When an O atom (bonded to 1 In, 1 Ga and 1 Zn; 3.61 Å from the defect) at an O vacancy holding one H (charge +1; as H on metal; the missing O was bonded to 3 In and 1 Zn; nearest metals Zn at 2.0 Å, In at 2.0 Å, In at 2.7 Å, In at 3.1 Å and Ga at 3.3 Å) in amorphous InGaZnO$_4$ quenched at 3 K/ps is calculated with r2SCAN (remark: such values missed their lab check; a learned potential made the glass), the ¹⁷O quadrupole coupling C_Q (eQV_zz/h) is 5.38 MHz and the asymmetry parameter η of the electric field gradient tensor is 0.70.